First-principles data

Q: What does r²SCAN+rVV10 and r²SCAN give for CuAlP2Se6 [R3]?
A: The second-order elastic constant C15 is 2.1 GPa.

Task: estimate the DFT-r2SCAN result for ScNb₃(PO₄)₆ [R3].
Answer: second-order elastic constant C11 147 GPa, second-order elastic constant C12 40.4 GPa, second-order elastic constant C13 49.0 GPa, second-order elastic constant C33 63.9 GPa, second-order elastic constant C44 51.0 GPa and second-order elastic constant C14 -12.2 GPa

Task: estimate the r²SCAN+rVV10 and r²SCAN result for WOF4 [I4].
Answer: second-order elastic constant C11 26.8 GPa, second-order elastic constant C12 13.3 GPa, second-order elastic constant C13 11.6 GPa, second-order elastic constant C33 128 GPa, second-order elastic constant C44 19.7 GPa and second-order elastic constant C66 18.1 GPa

Task: estimate the r²SCAN+rVV10 and r²SCAN result for WMo₃Te₂Se₆ [P3m1].
Answer: second-order elastic constant C11 176 GPa, second-order elastic constant C12 41.0 GPa, second-order elastic constant C13 11.4 GPa, second-order elastic constant C33 47.0 GPa, second-order elastic constant C44 16.1 GPa and second-order elastic constant C14 0.0 GPa